Task: estimate the HSEsol result for cubic AuPSr(1 1 0) (P2<sub>1</sub>3, #198) (9.3 Å film).
Answer: ionization potential 2.75 eV

Q: What does r2SCAN+D3(BJ) give for double perovskite LuNbO<sub>6</sub>Sr<sub>2</sub>(0 1 0) (8.7 Å film)?
A: The ionization potential is 5.81 eV.